Simulation summary

Task: estimate the DFT (LDA) result for InSb (under uniaxial strain of +2% in the [110] direction, other dimensions fixed).
Answer: energy relative to the unstrained cell 3.128 meV/atom and uniaxial stress, positive in tension 1.537 GPa

Q: What does WC give for monoclinic BrTeTl₃ in No. 12 (under biaxial strain of +3% in the (100) plane)?
A: The energy relative to the unstrained cell is 2.810 meV/atom and the mean in-plane stress, positive in tension is 0.362 GPa.

Q: What does HISS give for hexagonal Mn3Ge in P63/mmc (-2.25% uniaxial strain along [0001]) (remark: doubtful)?
A: The energy relative to the unstrained cell is 1.912 meV/atom and the uniaxial stress, positive in tension is -1.617 GPa.

Q: What does DFT-PBEsol give for tetragonal GeO₄Ti in No. 119 (under biaxial strain of -2.4% in the (001) plane)?
A: The energy relative to the unstrained cell is 12.37 meV/atom and the mean in-plane stress, positive in tension is -7.463 GPa.

Q: What does DFT-PBEsol give for 4H-CSi (+2.4% [112̄0] uniaxial strain)?
A: The energy relative to the unstrained cell is 8.199 meV/atom and the uniaxial stress, positive in tension is 10.57 GPa.

Q: What does r²SCAN+D3(BJ) give for monoclinic HfS₃ in No. 11 (+4.5% [010] uniaxial strain)?
A: The energy relative to the unstrained cell is 18.61 meV/atom and the uniaxial stress, positive in tension is 6.348 GPa.

Q: What does PET-OMat-S (machine-learned potential) give for cubic ordered Sr₀.₅Ca₀.₅Sc₂O₄ in No. 216 (biaxially strained by +2.25% in the (110) plane, cell otherwise fixed)?
A: The energy relative to the unstrained cell is 12.31 meV/atom and the mean in-plane stress, positive in tension is 6.025 GPa.

Task: estimate the BEEF-vdW result for CsKAgSb in P21/m (-3.6% biaxial strain in the (001) plane, other dimensions held).
Answer: energy relative to the unstrained cell 11.34 meV/atom and mean in-plane stress, positive in tension -1.324 GPa

Q: What does DFT-PBEsol give for LN-type O₃SnZn (under biaxial strain of +1% in the (112̄0) plane)?
A: The energy relative to the unstrained cell is 1.961 meV/atom and the mean in-plane stress, positive in tension is 2.751 GPa.

Task: estimate the DFT-PBEsol result for rhombohedral AlZn₃ in No. 166 (biaxially strained by +3% in the (0001) plane, cell otherwise fixed) (remark: doubtful).
Answer: energy relative to the unstrained cell 15.09 meV/atom

Task: estimate the GAM result for Si-III (under biaxial strain of -1% in the (001) plane).
Answer: energy relative to the unstrained cell 2.734 meV/atom and mean in-plane stress, positive in tension -2.152 GPa

Task: estimate the rigid-ion Morse (force field) result for CaGe4O9 in C2 (-1% biaxial strain in the (010) plane).
Answer: energy relative to the unstrained cell 1.781 meV/atom and mean in-plane stress, positive in tension -2.197 GPa

Task: estimate the PET-OMat-S (machine-learned potential) result for tetragonal Si₂Y (under biaxial strain of +1.5% in the (001) plane).
Answer: energy relative to the unstrained cell 1.917 meV/atom and mean in-plane stress, positive in tension 0.875 GPa

Q: What does N12 give for Cd2Hg3Te5 in R3m (-3% biaxial strain in the (0001) plane, other dimensions held)?
A: The energy relative to the unstrained cell is 20.09 meV/atom and the mean in-plane stress, positive in tension is -3.092 GPa.

Q: What does SOGGA give for tetragonal InN₄Sc₂Y in No. 123 (under biaxial strain of +1% in the (001) plane)?
A: The energy relative to the unstrained cell is 2.825 meV/atom and the mean in-plane stress, positive in tension is 3.770 GPa.

Q: What does SevenNet-0 (machine-learned potential) give for hexagonal CaO₆SiTe in No. 188 (+4.5% [0001] uniaxial strain)?
A: The energy relative to the unstrained cell is 9.461 meV/atom and the uniaxial stress, positive in tension is 5.353 GPa.